HSE06-D3(BJ)//r2SCAN+rVV10 run on α-cristobalite SiO2(101) with 4.9 single silanols per nm², reaction Sn-O-H* + SiH3(NiPr2) → Sn-O-SiH3* + HNiPr2 (next cycle's ligand exchange; following O-H* + SnCl4 → O-SnCl3* + HCl and then O-SnCl3* + H2O → O-SnCl2(OH)* + HCl and then O-SnCl2(OH)* + H2O → O-SnCl(OH)2* + HCl and then O-SnCl(OH)2* + H2O → O-Sn(OH)3* + HCl; the grafted Sn is bonded to one O and one OH of the surface), 1.63 nm² cell (remark: r2SCAN+rVV10 missed its lab check on barriers; a barrierless path may exist; the starting surface has a lower form) finished: E(TS) − E(adsorbed reactants) = 0.18 eV, ΔETS (vs. separated reactants) = -0.63 eV
rev-vdW-DF2//r2SCAN+rVV10 run on Ge(111), with one H on each top Ge atom, etch step (*Ge)GeH2Cl + H(g) → *Ge• + GeH3Cl(g) (H• breaking the last Ge-Ge back bond), 1.25 nm² cell (remark: r2SCAN+rVV10 missed its lab check on barriers; semilocal DFT tends to lower or remove radicals' barriers) finished: forward activation barrier starting from the adsorbed reactant = 0.01 eV, ΔETS (relative to the separated reactants) = -0.04 eV, transition-state energy relative to the adsorbed products = 1.32 eV, overall barrier height with desorption, max(Ej − Ei) for state j after state i = 0.26 eV